{"formula": "CoAl3O6", "sg": "R3, no. 146", "xc": "r²SCAN+U", "EFG Vzz (Co) [×10²¹ V/m²]": -0.21, "quadrupole asymmetry parameter for cobalt": 0.00, "unsigned quadrupole coupling constant (QCC) of Co [MHz]": 2.08, "max. NQR freq. (Co) [MHz]": 0.446}